cubic SrCl₂
functional: GW (G0W0 from PBE)
calculated smallest direct gap: 8.164 eV
experimental value: band gap 7.5 eV

orthorhombic ordered In₀.₅Ga₀.₅P₀.₅Sb₀.₅ [Pmm2, orthorhombic], -1.2% isotropic strain within the (100) plane
functional: DFT-PBEsol
volume: 26.4 Å³/atom